Computed values

We ran linear response in r2SCAN on orthorhombic Y2AlS (Cmcm, #63) and found that its electron-phonon interaction constant λ is 0.46.
We ran linear response in r2SCAN on rhombohedral MgPd5 (R32, #155) and found that its electron-phonon interaction constant λ is 0.35.
We ran linear response in r2SCAN on cubic In3Se4 (Fd-3m, #227) and found that its electron-phonon interaction constant λ is 0.95.
We ran linear response in r2SCAN on Sr2CaSn2N2 (P21/m) and found that its electron-phonon interaction constant λ is 0.31.
We ran linear response in r2SCAN on orthorhombic La3Au8Al3 (Immm, #71) and found that its electron-phonon interaction constant λ is 0.54.
We ran linear response in r2SCAN on cubic Li3Au13 (Im-3m, #229) and found that its electron-phonon interaction constant λ is 0.29.
When orthorhombic ZrRuCu (Cmcm, #63) is calculated with linear response in r2SCAN, the electron-phonon interaction constant λ is 0.53.
When tetragonal TiAl2 (I41/amd, #141) is calculated with linear response in r2SCAN, the electron-phonon interaction constant λ is 0.17.
When Ti3GeN2 (P63/mmc) is calculated with linear response in PBEsol, the electron-phonon interaction constant λ is 0.46.
We ran linear response in r2SCAN on hexagonal Nb3AlC2 (P63/mmc, #194) and found that its electron-phonon interaction constant λ is 0.40.
When orthorhombic NbRhP (Pnma, #62) is calculated with linear response in PBEsol, the electron-phonon interaction constant λ is 1.01.
When tetragonal Rh8Ir (I4/mmm, #139) is calculated with linear response in r2SCAN, the electron-phonon interaction constant λ is 0.41.